Formula	Symmetry	System	Method	Result
Sr₂ZnAl₃	Cm	Ca-on-Sr substitution (site 2 of 2), site fraction 1/8	N12	density of states N(E) averaged over approximately EF ± 0.4 eV 0.456 states/eV per atom
Tl₂SeCl₂Br₄	I4/m	-	DFT (PBEsol)	conduction-band effective mass 0.37 mₑ
Zr₆CoAs₂	P31m	neutral vacancy on the As sublattice, supercell size: 27 atoms	DFT (r2SCAN)	average outward breathing displacement of the defect's nearest neighbours 0.037 angstrom; largest displacement of a host atom 0.089 angstrom
K₂MgH₄Cr₂O₁₀	P1̄	As-on-O substitution (site 3 of 5), site fraction 1/20	PBEsol+DMFT	maximum PM-phase persistent d-shell moment 0.485 μ_B; largest equal-time local magnetic moment of any d shell 1.773 μ_B
CaSc₂MoO₆	R3	-	hybrid DFT (HSE06)	largest local magnetic moment (spin contribution) 1.643 μ_B
Ir2Co2PtAl5	P-1	Pb substituting for Al (next to 6 Al, 3 Co, 4 Ir and 1 Pt), 1 in 15	hybrid DFT (HSE06)	density of states N(E) averaged over approximately EF ± 0.4 eV 0.220 states/eV per atom
Lu₃Al₅O₁₂	Ia3̄d	Ti-on-Lu substitution, site fraction 1/12	hybrid DFT (HSE06)	substitution energy E_sub 2.37 eV
RbNbCl6	R-3m	(11-20) surface, 4.8 Å film	DFT (PBEsol)	surface energy per unit area 0.03 J/m^2